amorphous SiO2 surface with an OH density of 4.1 nm⁻², reaction O-[C8H11O2Si]* + Ru(EtCp)2 → O-Ru(EtCp)* + [C8H11O2Si]EtCp (Ru(EtCp)2 = bis(ethylcyclopentadienyl)ruthenium) at a full inhibitor layer of trimethoxy(phenyl)silane (bound by SiPh(OMe)3 + H* → SiC8H11O2* + CH4O; 2.1 per nm²), 1.45 nm² cell / optB88-vdW//r2SCAN+rVV10 (remark: not checked against measurements; one patch of a glass that a learned potential made; the slab has a lower form) / reaction energy (from the separated reactants to the adsorbed products) 1.59 eV